Relaxed structures from a DFT study of interstitial Mn in HfZrO4 (P-1)

They can include metastable forms and reference structures, such as a clean host or a free molecule. Learned potentials proposed many of the starting structures, and made any amorphous part.

A periodic cell (Hf12MnO48Zr12, net moment 1 μB), relaxed in DD-RSH-CAM:
73
Lattice="-6.0065 5.1987 -5.2178 -6.0416 -5.2094 -5.2139 -3.3502 0.0228 10.493" pbc="T T T"
O -8.561 -0.879 -7.063
Zr -10.305 0.238 -6.769
Hf -7.413 -2.392 -6.36
O -8.906 1.722 -6.061
O -10.956 -1.257 -5.288
O -6.368 -3.977 -5.174
O -11.326 1.298 -5.104
O -6.172 1.266 -5.045
O -8.12 -1.733 -4.435
O -8.059 3.462 -4.411
Hf -4.905 -2.809 -4.231
Hf -9.834 -2.813 -4.104
Hf -9.797 2.423 -4.12
Zr -12.035 -0.219 -3.661
Zr -6.969 -0.214 -3.693
O -8.644 0.905 -3.388
O -5.435 -1.305 -2.754
O -10.467 -1.347 -2.699
O -5.328 3.857 -2.674
O -5.969 -3.892 -2.562
O -10.931 1.364 -2.446
O -5.8 1.364 -2.447
O -7.682 -0.882 -1.805
O -2.538 -0.941 -1.782
O -12.733 -0.847 -1.752
O -7.668 4.297 -1.794
Zr -14.485 0.226 -1.48
Zr -9.358 0.235 -1.478
Zr -4.267 0.254 -1.503
Hf -6.45 -2.391 -1.094
Hf -6.471 2.833 -1.034
O -8.16 -3.495 -0.772
O -3.074 1.728 -0.801
O -8.181 1.716 -0.727
O -10.022 -1.258 -0.09
O -4.876 -1.262 -0.12
O -10.509 1.275 0.184
O -5.361 1.274 0.154
O -7.197 -1.707 0.794
O -7.215 3.504 0.841
O -12.299 -1.738 0.871
Hf -8.908 -2.824 1.1
Hf -8.941 2.411 1.16
Zr -6.027 -0.212 1.546
Zr -11.108 -0.251 1.559
Zr -0.898 -0.218 1.551
O -12.843 0.934 1.83
O -2.643 0.87 1.828
O -7.72 -4.295 1.854
O -7.713 0.893 1.873
O -9.575 -1.349 2.513
O -4.459 -1.344 2.507
O -9.392 3.886 2.641
O -10.05 -3.843 2.742
Mn -12.343 2.601 2.658
O -9.982 1.313 2.81
O -4.921 1.352 2.763
O -6.745 -0.887 3.458
Zr -3.348 0.227 3.728
Zr -8.423 0.225 3.753
Hf -5.598 -2.408 4.193
Hf -5.551 2.822 4.168
Hf -10.475 2.818 4.313
O -7.332 -3.447 4.472
O -7.271 1.75 4.495
O -9.212 -1.257 5.109
O -4.044 -1.283 5.166
O -4.42 1.273 5.347
O -9.015 3.991 5.254
O -6.46 -1.732 6.122
Hf -7.965 2.401 6.429
Zr -5.066 -0.228 6.838
O -6.829 0.872 7.123

A periodic cell (Hf12MnO48Zr12, net moment 3 μB), relaxed in DD-RSH-CAM with forces of up to 0.19 eV/Å left:
73
Lattice="-6.0065 5.1987 -5.2178 -6.0416 -5.2094 -5.2139 -3.3502 0.0228 10.493" pbc="T T T"
O -8.567 -0.891 -7.045
Zr -10.287 0.154 -6.72
Hf -7.404 -2.402 -6.349
Hf -7.148 2.822 -6.16
O -9.027 1.719 -6.022
O -10.941 -1.279 -5.297
O -6.361 -3.976 -5.153
O -11.347 1.266 -5.091
O -6.197 1.265 -5.048
O -8.108 -1.73 -4.414
O -8.053 3.462 -4.376
Hf -9.823 -2.818 -4.094
Hf -9.803 2.399 -4.114
Zr -12.051 -0.222 -3.656
Zr -6.943 -0.22 -3.675
O -8.626 0.896 -3.38
O -10.469 -1.346 -2.702
O -5.367 -1.348 -2.737
O -5.323 3.845 -2.667
O -5.83 -3.875 -2.493
O -10.924 1.362 -2.457
O -5.805 1.347 -2.445
O -7.667 -0.882 -1.803
O -7.643 4.314 -1.779
O -2.476 -0.854 -1.722
O -12.735 -0.849 -1.746
Zr -14.491 0.219 -1.485
Zr -9.37 0.233 -1.483
Zr -4.237 0.24 -1.492
Hf -6.477 -2.385 -1.078
Hf -6.481 2.809 -1.03
O -8.162 -3.489 -0.77
O -3.076 1.749 -0.782
O -8.192 1.715 -0.732
O -10.03 -1.256 -0.096
O -4.89 -1.279 -0.118
O -10.526 1.287 0.179
O -5.355 1.267 0.153
O -7.211 -1.706 0.797
O -7.21 3.492 0.84
O -12.295 -1.771 0.869
Hf -8.922 -2.815 1.11
Hf -8.964 2.426 1.158
Zr -11.146 -0.243 1.545
Zr -6.042 -0.209 1.54
Zr -0.887 -0.214 1.569
O -7.731 -4.304 1.847
O -12.909 0.831 1.811
O -2.601 0.888 1.845
O -7.742 0.905 1.863
O -9.599 -1.338 2.513
O -4.464 -1.333 2.512
Mn -12.263 2.616 2.57
O -10.039 -3.824 2.75
O -9.39 3.886 2.654
O -10.042 1.331 2.809
O -4.91 1.348 2.756
O -6.778 -0.885 3.4
Zr -8.451 0.236 3.735
Zr -3.343 0.228 3.737
Hf -5.595 -2.364 4.169
Hf -5.553 2.812 4.166
O -7.324 -3.45 4.435
O -7.279 1.737 4.488
O -4.012 -1.277 5.145
O -9.215 -1.249 5.107
O -4.417 1.284 5.339
O -9.02 3.991 5.264
O -6.474 -1.638 5.975
Hf -8.206 -2.775 6.2
Hf -7.972 2.383 6.419
Zr -5.071 -0.21 6.832
O -6.835 0.881 7.138

A periodic cell (Hf12MnO48Zr12, charge -3, net moment 2 μB), relaxed in HSE06 with forces of up to 0.11 eV/Å left:
73
Lattice="-6.0065 5.1987 -5.2178 -6.0416 -5.2094 -5.2139 -3.3502 0.0228 10.493" pbc="T T T"
O -8.568 -0.902 -7.019
Zr -10.275 0.179 -6.724
Hf -7.369 2.802 -6.362
Hf -7.394 -2.402 -6.304
O -9.165 1.761 -6.065
O -10.921 -1.279 -5.307
O -6.511 1.359 -5.183
O -6.315 -4.014 -5.087
O -11.41 1.26 -5.066
O -8.13 -1.73 -4.4
O -8.153 3.491 -4.416
Hf -9.808 -2.817 -4.073
Hf -9.834 2.385 -4.112
Zr -12.062 -0.213 -3.66
Zr -6.828 -0.183 -3.728
O -8.647 0.924 -3.389
O -5.267 -1.401 -2.717
O -10.474 -1.339 -2.691
O -5.375 3.814 -2.707
O -5.856 -3.896 -2.468
O -10.951 1.382 -2.45
O -5.837 1.323 -2.422
O -7.639 -0.888 -1.804
O -12.731 -0.783 -1.753
O -7.666 4.289 -1.773
O -2.493 -0.813 -1.735
Zr -14.515 0.194 -1.461
Zr -9.346 0.241 -1.512
Zr -4.2 0.25 -1.479
Hf -6.474 -2.374 -1.08
Hf -6.449 2.806 -1.056
O -8.159 -3.497 -0.77
O -8.159 1.711 -0.755
O -3.032 1.707 -0.689
O -4.924 -1.254 -0.085
O -9.996 -1.24 -0.093
O -10.492 1.254 0.128
O -5.353 1.288 0.161
O -12.348 -1.71 0.806
O -7.229 -1.716 0.786
O -7.185 3.477 0.85
Hf -8.937 -2.806 1.131
Hf -8.938 2.374 1.147
Zr -0.921 -0.284 1.535
Zr -11.159 -0.236 1.541
Zr -6.046 -0.218 1.553
O -7.755 -4.322 1.833
O -12.944 0.751 1.847
O -7.724 0.893 1.825
O -2.611 0.882 1.874
O -9.634 -1.348 2.514
O -4.455 -1.323 2.532
O -9.474 3.822 2.585
O -10.125 1.359 2.707
O -9.993 -3.822 2.814
O -4.937 1.342 2.773
O -6.831 -0.991 3.347
Zr -8.475 0.219 3.79
Zr -3.364 0.227 3.757
Hf -5.59 -2.349 4.222
Hf -5.572 2.847 4.175
O -7.37 1.94 4.297
O -7.323 -3.483 4.479
O -9.213 -1.388 5.149
O -3.933 -1.304 5.132
O -9.168 3.95 5.164
O -4.417 1.374 5.342
O -6.241 -1.954 6.222
Mn -7.449 -0.355 6.185
Hf -8.086 2.305 6.249
Hf -8.086 -2.95 6.365
Zr -5.084 -0.161 6.805
O -6.689 1.193 7.271

A periodic cell (Hf12MnO48Zr12, charge -1, net moment 2 μB), relaxed in HSE06 with forces of up to 0.19 eV/Å left:
73
Lattice="-6.0065 5.1987 -5.2178 -6.0416 -5.2094 -5.2139 -3.3502 0.0228 10.493" pbc="T T T"
O -8.529 -0.866 -7.012
Zr -10.262 0.195 -6.723
Hf -7.363 -2.389 -6.29
Hf -7.376 2.82 -6.347
O -9.147 1.778 -6.069
O -10.914 -1.273 -5.311
O -6.451 1.338 -5.208
O -6.289 -3.974 -5.094
O -11.396 1.261 -5.076
O -8.067 -1.734 -4.406
O -8.122 3.493 -4.416
Hf -9.799 -2.796 -4.102
Hf -9.822 2.386 -4.118
Zr -12.05 -0.225 -3.67
Zr -6.827 -0.176 -3.723
O -8.635 0.894 -3.417
O -5.272 -1.358 -2.715
O -10.461 -1.344 -2.708
O -5.364 3.841 -2.704
O -5.841 -3.859 -2.472
O -5.825 1.345 -2.469
O -10.95 1.358 -2.477
O -12.764 -0.88 -1.761
O -7.613 -0.866 -1.799
O -2.498 -0.81 -1.78
O -7.65 4.327 -1.782
Zr -14.492 0.205 -1.458
Zr -9.345 0.217 -1.531
Zr -4.218 0.242 -1.484
Hf -6.456 -2.369 -1.071
Hf -6.459 2.823 -1.063
O -8.162 -3.461 -0.782
O -8.177 1.737 -0.798
O -3.034 1.748 -0.769
O -10.036 -1.265 -0.101
O -4.907 -1.242 -0.084
O -10.496 1.251 0.092
O -5.347 1.288 0.151
O -12.379 -1.749 0.838
O -7.203 -1.706 0.836
O -7.196 3.484 0.821
Hf -8.907 -2.803 1.119
Hf -8.957 2.413 1.083
Zr -11.202 -0.233 1.506
Zr -0.915 -0.238 1.528
Zr -6.025 -0.192 1.563
O -7.752 -4.332 1.837
O -12.953 0.765 1.827
O -7.751 0.91 1.8
O -2.621 0.885 1.838
O -9.636 -1.34 2.492
O -4.471 -1.33 2.531
O -9.479 3.837 2.57
O -10.189 1.41 2.654
O -10.01 -3.82 2.802
O -4.933 1.348 2.768
O -6.816 -0.875 3.48
Zr -8.634 0.246 3.59
Zr -3.343 0.237 3.742
Hf -5.58 -2.385 4.179
Hf -5.576 2.803 4.189
O -7.303 -3.482 4.464
O -7.284 1.689 4.485
O -9.087 -1.306 5.147
O -3.97 -1.275 5.131
O -9.138 3.949 5.167
O -4.384 1.32 5.37
Mn -7.289 -0.203 5.624
O -6.262 -1.894 6.174
Hf -8.122 2.366 6.322
Hf -8.067 -2.886 6.385
Zr -5.039 -0.155 6.829
O -6.764 1.011 7.172

A periodic cell (Hf12MnO48Zr12, atomic moments summing to 3 μB), relaxed in r2SCAN with forces of up to 0.21 eV/Å left:
73
Lattice="-6.0065 5.1987 -5.2178 -6.0416 -5.2094 -5.2139 -3.3502 0.0228 10.493" pbc="T T T"
O -8.627 -0.892 -7.01
Zr -10.434 0.237 -6.931
Hf -7.387 -2.392 -6.308
Hf -7.384 2.803 -6.314
O -9.091 1.713 -6.011
O -10.922 -1.29 -5.333
O -6.309 -3.931 -5.159
O -11.453 1.292 -5.129
O -6.207 1.332 -5.117
Mn -9.05 -0.21 -4.955
O -8.155 3.468 -4.435
O -8.086 -1.889 -4.318
Hf -9.904 2.452 -4.136
Zr -12.088 -0.198 -3.692
Zr -6.856 -0.173 -3.675
O -8.649 0.986 -3.365
O -5.401 3.857 -2.781
O -5.287 -1.367 -2.698
O -10.459 -1.328 -2.729
O -5.993 -3.779 -2.577
O -10.992 1.376 -2.484
O -5.814 1.389 -2.479
O -12.787 -0.851 -1.773
O -2.522 -0.868 -1.807
O -7.651 -0.824 -1.771
O -7.641 4.348 -1.782
Zr -14.537 0.236 -1.496
Zr -4.252 0.225 -1.515
Zr -9.401 0.251 -1.482
Hf -6.523 -2.358 -1.092
Hf -6.488 2.827 -1.072
O -8.249 -3.426 -0.808
O -3.071 1.741 -0.801
O -8.199 1.761 -0.776
O -10.057 -1.251 -0.082
O -4.941 -1.263 -0.095
O -10.526 1.303 0.142
O -5.413 1.269 0.125
O -12.375 -1.699 0.837
O -7.266 -1.721 0.825
O -7.223 3.482 0.818
Hf -8.986 -2.792 1.113
Hf -3.848 2.332 1.113
Hf -8.954 2.42 1.112
Zr -6.093 -0.203 1.542
Zr -0.968 -0.21 1.459
Zr -11.184 -0.188 1.557
O -7.818 -4.313 1.795
O -2.722 0.8 1.779
O -12.933 0.926 1.775
O -7.804 0.907 1.826
O -9.623 -1.324 2.538
O -4.499 -1.327 2.518
O -9.582 3.868 2.513
O -4.97 1.387 2.749
O -10.115 -3.813 2.756
O -10.115 1.376 2.763
O -6.793 -0.848 3.455
Zr -3.373 0.232 3.73
Zr -8.515 0.258 3.746
Hf -5.626 -2.362 4.152
Hf -5.585 2.851 4.154
O -7.342 -3.43 4.415
O -7.282 1.771 4.439
O -9.131 -1.262 5.144
O -4.036 -1.261 5.123
O -9.162 3.961 5.127
O -4.506 1.306 5.359
O -6.36 -1.709 6.043
Hf -8.113 -2.751 6.308
Hf -8.036 2.425 6.335
Zr -5.166 -0.199 6.762
O -6.889 0.902 7.05

A periodic cell (Hf12MnO48Zr12, charge +2, net moment 3 μB), relaxed in HSE06 with forces of up to 0.21 eV/Å left:
73
Lattice="-6.0065 5.1987 -5.2178 -6.0416 -5.2094 -5.2139 -3.3502 0.0228 10.493" pbc="T T T"
O -8.457 -0.875 -7.025
Zr -10.223 0.162 -6.739
Hf -7.337 -2.413 -6.284
Hf -7.335 2.782 -6.306
O -9.05 1.702 -6.066
O -10.871 -1.282 -5.326
O -6.246 -3.95 -5.147
O -11.347 1.235 -5.096
O -6.2 1.244 -5.105
O -8.063 -1.752 -4.403
O -8.045 3.433 -4.424
Hf -9.786 -2.839 -4.122
Hf -9.775 2.368 -4.133
Zr -11.992 -0.21 -3.68
Zr -6.898 -0.225 -3.686
O -8.61 0.854 -3.404
O -10.469 -1.376 -2.688
O -5.308 -1.35 -2.717
O -5.263 3.844 -2.74
O -5.741 -3.87 -2.514
O -10.911 1.321 -2.467
O -5.772 1.337 -2.488
O -7.61 -0.891 -1.785
O -2.466 -0.88 -1.825
O -7.564 4.31 -1.801
O -12.749 -0.84 -1.662
Zr -9.306 0.203 -1.496
Zr -4.189 0.204 -1.514
Hf -6.424 -2.404 -1.081
Hf -6.4 2.795 -1.075
O -8.147 -3.492 -0.799
O -8.131 1.729 -0.78
O -3.019 1.729 -0.81
O -9.964 -1.296 -0.053
O -4.85 -1.289 -0.114
Mn -12.782 -0.011 0.037
O -5.318 1.254 0.125
O -10.434 1.254 0.156
O -7.149 -1.767 0.822
O -12.315 -1.67 0.838
O -7.125 3.46 0.861
Hf -8.873 -2.834 1.083
Hf -8.84 2.382 1.102
Zr -5.979 -0.242 1.523
Zr -0.863 -0.24 1.506
Zr -10.886 -0.217 1.693
O -12.82 0.819 1.736
O -7.752 -4.371 1.822
O -7.702 0.843 1.838
O -2.559 0.856 1.797
O -4.396 -1.372 2.501
O -9.56 3.847 2.494
O -9.442 -1.394 2.587
O -10.118 -3.825 2.702
O -4.86 1.315 2.728
O -9.965 1.339 2.792
O -6.684 -0.892 3.459
Zr -8.677 -5.004 3.598
Zr -3.268 0.189 3.697
Zr -8.364 0.217 3.777
Hf -5.492 -2.384 4.142
Hf -5.451 2.736 4.145
O -7.246 -3.551 4.453
O -7.212 1.744 4.463
O -3.97 -1.28 5.117
O -9.091 3.932 5.13
O -9.087 -1.274 5.178
O -4.432 1.261 5.325
O -6.306 -1.755 6.041
Hf -8.069 -2.745 6.359
Hf -8.029 2.37 6.362
Zr -5.156 -0.228 6.732
O -6.835 0.882 7.046

A periodic cell (Hf12MnO48Zr12, charge -1, net moment 2 μB), relaxed in DD-RSH-CAM with forces of up to 0.13 eV/Å left:
73
Lattice="-6.0065 5.1987 -5.2178 -6.0416 -5.2094 -5.2139 -3.3502 0.0228 10.493" pbc="T T T"
O -8.55 -0.894 -7.038
Zr -10.256 0.196 -6.717
Hf -7.366 -2.389 -6.287
Hf -7.37 2.812 -6.34
O -9.129 1.753 -6.041
O -10.927 -1.276 -5.321
O -6.423 1.342 -5.204
O -6.278 -3.977 -5.081
O -11.385 1.263 -5.067
O -8.082 -1.718 -4.431
O -8.134 3.513 -4.435
Hf -9.795 -2.796 -4.103
Hf -9.818 2.387 -4.118
Zr -12.052 -0.227 -3.672
Zr -6.835 -0.174 -3.719
O -8.62 0.923 -3.39
O -5.273 -1.352 -2.735
O -10.471 -1.337 -2.721
O -5.385 3.856 -2.706
O -5.828 -3.861 -2.459
O -10.936 1.351 -2.473
O -5.806 1.351 -2.457
O -12.777 -0.906 -1.786
O -7.626 -0.885 -1.815
O -2.513 -0.84 -1.795
O -7.672 4.307 -1.803
Zr -14.478 0.201 -1.451
Zr -9.343 0.217 -1.533
Zr -4.211 0.237 -1.484
Hf -6.462 -2.365 -1.07
Hf -6.465 2.826 -1.063
O -8.148 -3.483 -0.756
O -8.165 1.717 -0.78
O -3.018 1.721 -0.748
O -10.051 -1.27 -0.113
O -4.919 -1.246 -0.094
O -10.486 1.252 0.094
O -5.333 1.289 0.158
O -12.397 -1.724 0.815
O -7.217 -1.684 0.82
O -7.211 3.51 0.795
Hf -8.902 -2.805 1.121
Hf -8.958 2.416 1.077
Zr -11.209 -0.229 1.498
Zr -0.931 -0.237 1.529
Zr -6.023 -0.189 1.567
O -7.726 0.94 1.802
O -7.734 -4.313 1.862
O -12.94 0.788 1.854
O -2.608 0.91 1.865
O -9.668 -1.351 2.471
O -4.484 -1.333 2.523
O -10.201 1.419 2.645
O -9.469 3.832 2.575
O -9.984 -3.822 2.818
O -4.92 1.348 2.779
O -6.81 -0.886 3.477
Zr -8.654 0.241 3.543
Zr -3.344 0.238 3.744
Hf -5.578 -2.396 4.173
Hf -5.58 2.805 4.191
O -7.286 -3.51 4.489
O -7.278 1.671 4.519
O -9.096 -1.315 5.14
O -3.982 -1.278 5.121
O -9.149 3.953 5.167
O -4.377 1.321 5.379
Mn -7.298 -0.186 5.602
O -6.289 -1.867 6.145
Hf -8.124 2.388 6.335
Hf -8.073 -2.899 6.39
Zr -5.002 -0.155 6.861
O -6.759 1.007 7.18

A periodic cell (Hf12MnO48Zr12, charge -3), relaxed in DD-RSH-CAM with forces of up to 0.12 eV/Å left:
73
Lattice="-6.0065 5.1987 -5.2178 -6.0416 -5.2094 -5.2139 -3.3502 0.0228 10.493" pbc="T T T"
O -8.544 -0.895 -7.02
Zr -10.255 0.172 -6.7
Hf -7.369 -2.382 -6.268
Hf -7.361 2.8 -6.342
O -9.129 1.735 -6.03
O -10.932 -1.281 -5.319
O -6.402 1.353 -5.173
O -6.31 -3.989 -5.073
O -11.388 1.249 -5.055
O -8.112 -1.716 -4.408
O -8.141 3.484 -4.42
Hf -9.807 -2.838 -4.124
Hf -9.839 2.396 -4.101
Zr -12.064 -0.226 -3.663
Zr -6.875 -0.183 -3.668
O -8.655 0.928 -3.364
O -5.324 -1.49 -2.718
O -10.484 -1.353 -2.711
O -5.363 3.836 -2.716
O -5.841 -3.947 -2.441
O -10.952 1.374 -2.439
O -5.863 1.366 -2.448
O -7.659 -0.899 -1.787
O -12.753 -0.823 -1.788
O -2.471 -0.849 -1.781
O -7.679 4.276 -1.801
Zr -14.513 0.192 -1.48
Zr -9.357 0.235 -1.5
Zr -4.194 0.203 -1.518
Hf -6.475 -2.388 -1.06
Hf -6.452 2.789 -1.064
O -8.142 -3.532 -0.743
O -8.169 1.699 -0.749
O -3.014 1.771 -0.74
O -10.025 -1.242 -0.098
O -4.949 -1.303 -0.045
O -10.487 1.252 0.139
O -5.4 1.312 0.166
O -12.378 -1.653 0.785
O -7.255 -1.697 0.795
O -7.211 3.508 0.82
Hf -8.94 -2.821 1.128
Hf -8.934 2.39 1.13
Zr -0.94 -0.271 1.547
Zr -11.155 -0.236 1.543
Zr -6.037 -0.214 1.541
O -7.718 0.914 1.834
O -7.73 -4.3 1.863
O -12.913 0.765 1.89
O -2.6 0.895 1.879
O -9.631 -1.335 2.513
O -4.47 -1.319 2.531
O -9.45 3.806 2.598
O -10.12 1.366 2.71
O -9.99 -3.805 2.824
O -4.922 1.333 2.76
O -6.823 -0.951 3.388
Zr -8.5 0.248 3.715
Zr -3.368 0.223 3.757
Hf -5.604 -2.367 4.214
Hf -5.575 2.837 4.16
O -7.341 1.888 4.374
O -7.316 -3.532 4.498
O -3.948 -1.328 5.113
O -9.1 -1.313 5.185
O -9.172 3.97 5.172
O -4.422 1.397 5.312
O -6.305 -1.945 6.156
Mn -7.54 -0.345 6.21
Hf -8.094 2.408 6.295
Hf -8.082 -3 6.393
Zr -5.039 -0.16 6.792
O -6.718 1.18 7.127

A periodic cell (Hf12MnO48Zr12, atomic moments summing to 3 μB), relaxed in r2SCAN with forces of up to 0.24 eV/Å left:
73
Lattice="-6.0065 5.1987 -5.2178 -6.0416 -5.2094 -5.2139 -3.3502 0.0228 10.493" pbc="T T T"
O -8.627 -0.88 -7.007
Zr -10.448 0.237 -6.946
Hf -7.379 -2.396 -6.303
Hf -7.386 2.797 -6.309
O -9.108 1.739 -6.029
O -10.922 -1.283 -5.322
O -6.314 -3.931 -5.163
O -11.462 1.296 -5.135
O -6.209 1.331 -5.115
Mn -8.995 -0.211 -5.015
O -8.138 3.443 -4.407
O -8.08 -1.892 -4.3
Hf -9.902 2.453 -4.137
Zr -12.088 -0.196 -3.694
Zr -6.843 -0.179 -3.671
O -8.672 0.94 -3.387
O -5.398 3.847 -2.772
O -5.279 -1.368 -2.696
O -10.469 -1.331 -2.711
O -6.002 -3.774 -2.58
O -10.995 1.375 -2.489
O -5.822 1.384 -2.481
O -12.783 -0.839 -1.765
O -7.642 -0.809 -1.758
O -2.504 -0.841 -1.784
O -7.627 4.379 -1.763
Zr -14.536 0.235 -1.493
Zr -9.4 0.244 -1.482
Zr -4.253 0.228 -1.516
Hf -6.52 -2.359 -1.091
Hf -6.491 2.826 -1.077
O -8.261 -3.408 -0.815
O -8.215 1.783 -0.797
O -3.08 1.762 -0.813
O -4.935 -1.262 -0.09
O -10.055 -1.247 -0.075
O -10.53 1.299 0.137
O -5.416 1.276 0.12
O -12.369 -1.714 0.845
O -7.255 -1.733 0.839
O -7.216 3.465 0.828
Hf -8.985 -2.79 1.113
Hf -3.848 2.346 1.113
Hf -8.961 2.42 1.109
Zr -6.084 -0.2 1.541
Zr -0.965 -0.209 1.465
Zr -11.188 -0.189 1.557
O -7.828 -4.33 1.785
O -2.731 0.787 1.764
O -12.949 0.902 1.76
O -7.816 0.89 1.814
O -9.621 -1.324 2.546
O -4.494 -1.331 2.523
O -9.581 3.865 2.518
O -4.973 1.388 2.745
O -10.118 -3.811 2.751
O -10.122 1.372 2.761
O -6.782 -0.831 3.464
Zr -3.374 0.235 3.728
Zr -8.519 0.257 3.751
Hf -5.622 -2.362 4.154
Hf -5.584 2.847 4.155
O -7.349 -3.415 4.402
O -7.293 1.784 4.427
O -4.033 -1.255 5.127
O -9.16 3.965 5.133
O -9.12 -1.266 5.154
O -4.51 1.304 5.357
O -6.346 -1.727 6.058
Hf -8.107 -2.751 6.309
Hf -8.039 2.422 6.337
Zr -5.166 -0.196 6.765
O -6.899 0.887 7.04

A periodic cell (Hf12MnO48Zr12, charge +3, net moment 4 μB), relaxed in DD-RSH-CAM with forces of up to 0.18 eV/Å left:
73
Lattice="-6.0065 5.1987 -5.2178 -6.0416 -5.2094 -5.2139 -3.3502 0.0228 10.493" pbc="T T T"
O -8.566 -0.903 -6.978
Zr -10.233 0.22 -6.734
Hf -7.37 -2.426 -6.293
Hf -7.361 2.825 -6.315
O -9.081 1.735 -5.963
O -11.014 -1.274 -5.361
O -6.304 -3.923 -5.076
O -6.251 1.295 -5.109
O -11.339 1.273 -5.026
O -8.086 3.519 -4.398
O -8.158 -1.783 -4.257
Hf -9.739 2.383 -4.043
Zr -12.117 -0.214 -3.654
Zr -6.86 -0.118 -3.702
O -8.594 0.872 -3.332
O -10.404 -1.445 -2.701
O -5.342 -1.311 -2.667
O -5.39 3.894 -2.741
Mn -8.271 -2.53 -2.552
O -5.832 1.363 -2.529
O -5.863 -3.797 -2.444
O -10.936 1.314 -2.433
O -7.657 -0.979 -1.784
O -12.774 -0.872 -1.802
O -2.538 -0.877 -1.83
O -7.721 4.367 -1.827
Zr -4.23 0.22 -1.572
Zr -14.515 0.222 -1.476
Zr -9.435 0.259 -1.441
Hf -6.578 2.839 -1.138
O -8.206 -3.375 -0.904
Hf -6.206 -2.382 -0.874
O -8.239 1.728 -0.775
O -3.096 1.735 -0.775
O -10.041 -1.262 -0.078
O -4.811 -1.226 -0.011
O -5.512 1.221 0.035
O -10.523 1.273 0.182
O -7.2 -1.751 0.829
O -12.357 -1.692 0.829
O -7.216 3.468 0.801
Hf -4.118 2.366 0.881
Hf -8.972 -2.766 1.135
Hf -8.949 2.395 1.149
Zr -0.882 -0.21 1.506
Zr -11.182 -0.202 1.586
Zr -6.091 -0.221 1.606
O -7.781 -4.314 1.797
O -12.899 0.902 1.905
O -7.782 0.875 1.86
O -2.651 1.055 1.867
O -9.623 -1.343 2.546
O -9.589 3.878 2.535
O -4.475 -1.347 2.572
O -4.989 1.312 2.707
O -10.066 -3.832 2.789
O -10.069 1.361 2.791
O -6.813 -0.898 3.45
Zr -3.461 0.135 3.741
Zr -8.502 0.24 3.753
Hf -5.638 -2.403 4.2
Hf -5.593 2.813 4.175
O -7.342 -3.483 4.494
O -7.295 1.736 4.473
O -9.139 3.973 5.143
O -4.06 -1.274 5.158
O -9.228 -1.236 5.188
O -4.43 1.277 5.348
O -6.369 -1.694 6.06
Hf -8.026 2.444 6.342
Hf -8.063 -2.786 6.375
Zr -5.156 -0.204 6.787
O -6.846 0.933 7.086
